[DD-PBE0 on HSE06 geometries] baddeleyite-type HfO₂, defect pair of Nb substituting for Hf and C substituting for O (NbHf–CO), charge 0, spin 1/2, on the O site with 4 Hf at a mean 2.20 Å, about C1 symmetry, nucleus: Hf with 6 O at 2.03 to 2.25 Å and 1 C at 2.37 Å, 2.37 Å from the atom with the most spin (remark: this charge is never the stable one): spin density integrated over the atom's Voronoi cell = 0.067 electrons
[DD-PBE0 on HSE06 geometries] 4H-SiC, defect pair of Sc substituting for Si and As substituting for Si (ScSi–AsSi), 4H polytype, charge +1, spin 1/2, on the hexagonal site of Si and the quasi-cubic site of Si, about Cs symmetry, nucleus: Si with 4 C at 1.86 to 1.88 Å, 1.86 Å from the atom with the most spin, mean of 2 alike: spin density integrated over the atom's Voronoi cell = 0.002 electrons
[r2SCAN on HSE06 geometries] zircon-type HfSiO₄, Cu substituting for Hf (CuHf), charge +1, spin 2, about C1 symmetry, nucleus: Cu with 5 O at 1.93 to 2.06 Å, part of the defect and with the most spin (remark: a lower, rearranged state exists): spin density integrated over the atom's Voronoi cell = 1.024 electrons
[DD-PBE0 on HSE06 geometries] Si-I, defect pair of the vanadium interstitial and an Au substitutional, charge +1, spin 1/2, about C2v symmetry, nucleus: Si with 3 Si at 2.33 to 2.36 Å and 1 Au at 2.40 Å, 4.65 Å from the atom with the most spin, mean of 2 alike (remark: the ground state is unsure; may be spin-contaminated): spin density integrated over the atom's Voronoi cell = -0.161 electrons